Task: estimate the PBEsol on r2SCAN+rVV10 geometries result for an unsupported 6-cation-layer HfO2 (-111) slab cleaved from the monoclinic P21/c phase (bare, defects per 44 Å²: 2 Lu on Hf and 1 V_O, dopant position: cation layer 2 (surface = 1)) (remark: the same calculation in r2SCAN+rVV10 missed its lab check).
Answer: segregation energy from the film's middle (negative if favorable) -0.165 eV per Lu